Calculated properties

compound; space group; method; absolute value of eQV_zz/h at the boron nucleus [MHz]; maximum boron nuclear quadrupole resonance (NQR) frequency [MHz]
C12H9BBr6MoN4O2; P-1, no. 2; r2SCAN+rVV10; 1.66; 0.862